Task: estimate the HSE06 on r2SCAN geometries result for a Ga atom (bonded to 4 O; 3.05 Å from the defect) at an O vacancy holding two H (charge +2; as one H on metal and a hydroxyl; the missing O was bonded to 3 Ga; nearest metals Ga at 1.9 Å, Ga at 2.0 Å, Ga at 2.4 Å, In at 3.3 Å and Ga at 3.3 Å) in In-Ga-O in the amorphous phase (In:Ga at. ratio 1:1) (remark: such values missed their lab check; a learned potential made the glass).
Answer: ⁷¹Ga quadrupole coupling constant (C_Q) 12.7 MHz

Task: estimate the HSE06 + transition-state theory with r2SCAN prefactors result for interstitial H in amorphous In-Sn-Zn oxide (In:Sn:Zn = 3:1:2) (145-atom sample no. 2) (remark: a learned potential made the glass; the activation energy is too high, to judge by measurements on In-Ga-Zn oxides).
Answer: Arrhenius Ea of defect diffusivity D, charge +1, 100–400 °C 0.95 eV and log₁₀(D₀ / cm² s⁻¹) for charge state +1, 100–400 °C -2.2

Q: What does r2SCAN on HSE06 geometries give for the N–N complex (NO–NO) in θ-aluminum(III) oxide (charge -1, spin 1/2, on the O site with 3 Al at a mean 1.79 Å and the O site with 3 Al at a mean 1.79 Å, about C2h symmetry, nucleus: N with 3 Al at 1.78 to 1.85 Å, part of the defect and with the most spin, mean of 2 alike) (remark: this charge is never the stable one)?
A: The CQ(¹⁴N) is 2.48 MHz and the Voronoi spin population of the atom is 0.465 electrons.

Task: estimate the HSE06 hybrid DFT result for one H substituting for O in amorphous Al-Sn-Zn oxide (Al:Sn:Zn = 1:2:4) (mean over sites) (remark: a learned potential made the glass; not checked against measurements; leaves out levels buried in the valence band, so may be too shallow; some of its traps are shallow in r2SCAN, and may ionise in a larger cell).
Answer: ε_def − E_CBM (occupied Kohn-Sham level), q = -1 -1.02 eV